First-principles data

r²SCAN gives half-Heusler titanium cobalt antimonide [F$\bar{4}$3m, #216] an average volume per atom of 16.7 Å³/atom.